vdW-DF-cx gives AlGa4N3O3 (space group Pmm2) an energy relative to the composition-weighted average of Al5N3O3 and Ga5N3O3 in their Pmm2 forms of 34.83 meV per atom.
vdW-DF-cx predicts that Al2Ga3N3O3 (space group Pmm2) has an energy relative to the composition-weighted average of Al5N3O3 and Ga5N3O3 in their Pmm2 forms of 21.17 meV per atom.